Calculations on orthorhombic ordered W0.25Mo0.75Te2 in Imm2, #44 (-3.6% biaxial strain parallel to (001), zero out-of-plane strain) with optB88-vdW yield a hole effective mass (harmonic mean over directions) of 0.619 m₀. Calculations on wurtzite AlSb ((10-10) plane strained biaxially by +1%) with DFT (PBEsol) yield an E(ε) − E(0) of 1.756 meV/atom and a mean in-plane stress (negative in compression) of 1.073 GPa. Calculations on an isolated sheet of NbTeSe with HSE06 hybrid DFT (remark: doubtful: this k-mesh is coarse for a metal) yield a vacuum work function of 5.4 eV. Calculations on rhombohedral FeMn2Te3 in R-3c, #167 (+3% biaxial strain parallel to (0001), zero out-of-plane strain) with DFT (PBEsol) (remark: doubtful) yield a magnetization M of 1.5 μ_B/atom.